Q: What does band alignment in G0W0 (on r2SCAN's bands) give for the Be1 Te2 Zn1 (100) surface in No. 26?
A: The ionisation energy by G0W0 is 6.08 eV and the electron affinity by G0W0 at the most stable face is 3.22 eV.

Task: estimate the band alignment in G0W0 (on r2SCAN's bands) result for the Cl2 O3 Si2 (001) surface in No. 5.
Answer: ionisation energy by G0W0 10.88 eV and electron affinity by G0W0 at the most stable face 1.16 eV

Task: estimate the band alignment in G0W0 (on r2SCAN's bands) result for the (102) facet of lanthanum silver oxysulfide (LaAgOS) in No. 129.
Answer: ionisation energy by G0W0 5.59 eV and electron affinity by G0W0 at the most stable face 3.07 eV

Task: estimate the band alignment in G0W0 (on r2SCAN's bands) result for the Cd1 Cl4 Li2 (101) surface in No. 74.
Answer: ionisation energy by G0W0 8.94 eV and electron affinity by G0W0 at the most stable face 2.39 eV

Q: What does band alignment in G0W0 (on r2SCAN's bands) give for the Li2 Mo1 O6 Ti1 (01-15) surface in No. 146?
A: The ionisation energy by G0W0 is 8.34 eV and the electron affinity by G0W0 at the most stable face is 4.12 eV.

Task: estimate the band alignment in G0W0 (on r2SCAN's bands) result for the (001) surface of TiCl2F2 in I4/mmm.
Answer: ionisation energy by G0W0 9.67 eV and electron affinity by G0W0 at the most stable face 5.92 eV

Q: What does band alignment in G0W0 (on r2SCAN's bands) give for the Cl3 K2 N3 O6 Pt1 (011) surface in No. 11?
A: The ionisation energy by G0W0 is 8.42 eV and the electron affinity by G0W0 at the most stable face is 3.22 eV.

Q: What does band alignment in G0W0 (on r2SCAN's bands) give for the (0001) surface of Tl2Pb3Cl12 in P-3?
A: The ionisation energy by G0W0 is 8.97 eV and the electron affinity by G0W0 at the most stable face is 5.28 eV.

When WO3 (P21/c) is measured, the electron affinity is 6.4 eV.
Task: estimate the band alignment in G0W0 (on r2SCAN's bands) result for the (10-10) facet of tungsten trioxide (WO3) in No. 185.
Answer: ionisation energy by G0W0 9.47 eV and electron affinity by G0W0 at the most stable face 5.96 eV

Task: estimate the band alignment in G0W0 (on r2SCAN's bands) result for the rhombohedral yttrium oxychloride (0001) surface.
Answer: ionisation energy by G0W0 9.60 eV and electron affinity by G0W0 at the most stable face 2.88 eV

Task: estimate the band alignment in G0W0 (on r2SCAN's bands) result for the As1 F9 Pb1 (010) surface in No. 15.
Answer: ionisation energy by G0W0 13.22 eV and electron affinity by G0W0 at the most stable face 9.21 eV

Task: estimate the band alignment in G0W0 (on r2SCAN's bands) result for the O6 Pb1 Ti1 Zn2 (10-14) surface in No. 146.
Answer: ionisation energy by G0W0 8.19 eV and electron affinity by G0W0 at the most stable face 5.54 eV